First-principles data

## a-InGaZnO4 model prepared by cooling at 270 K/ps, O atom (bonded to 2 In and 1 Zn; 3.49 Å from the defect) at interstitial H (charge -1; as a hydroxyl; nearest metals In at 2.7 Å, In at 2.8 Å, Ga at 3.2 Å, In at 3.5 Å and Zn at 3.5 Å)
LAK on r2SCAN geometries results
remark: such values missed their lab check; a learned potential made the glass; it may ionize in a larger cell; metals trap two of the electrons, and in HSE06 such forms are almost never as stable as charge +1
quadrupole coupling C_Q of ¹⁷O: -4.69 MHz